Compound	Symmetry	Case	Theory	Remark	Shortest Mn–Ge distance around Mn (×3) [Å]	Mn–Ge distance (4th nearest Ge atom) [Å]
diamond-cubic germanium	#227	Mn_Ge, neutral charge state, spin magnetic moment 3 μ_B	DFT-PBEsol	from a small supercell, whose images affect the defect strongly	2.40	2.42